YZnAsO (space group P4/nmm), at 300 K
functional: r²SCAN
lattice thermal conductivity: 5.4 W/(m K)
isotopically pure lattice thermal conductivity: 5.4 W/(m K)
lattice thermal conductivity in 100 nm grains: 3.9 W/(m K)
lattice thermal diffusivity: 2.5 mm²/s
isochoric heat capacity: 2.15 MJ/(m³ K)
heat capacity weighted anharmonic linewidth percent of frequency: 2.4